Calculations on Mg occupying Mo sites at the coincidence-lattice interface of tetragonal MoSi2(110) against Ti-terminated TiN(111) (substitution at the most compressed Mo site, coverage one solute per 0.71 nm², 4 and 9 surface cells matched, relative rotation 0.1°, TiN strained 0.9% and 0.6%) with DFT (r2SCAN) (remark: not checked against measurements; an idealized interface, with no sites tried inside the TiN) yield a solute segregation energy, referenced to a substitutional site in bulk MoSi2 (negative values favour segregation) of 0.05 eV.
Calculations on Ru on the Mo site at the (112)[1-10] symmetric tilt grain boundary in C11b MoSi2 (solute at the Mo site with the most free volume, 1 atom per 0.82 nm²) with DFT (r2SCAN) (remark: not checked against measurements) yield a solute segregation energy, referenced to a substitutional site in bulk MoSi2 (negative values favour segregation) of 0.25 eV.